Computed values

r²SCAN run on Sc12MgIn3 (No. 123) finished: magnetization M = 0.46 μ_B/atom
r²SCAN+rVV10 run on C12H10CuN2O6 (Cc) finished: magnetization M = 0.00 μ_B/atom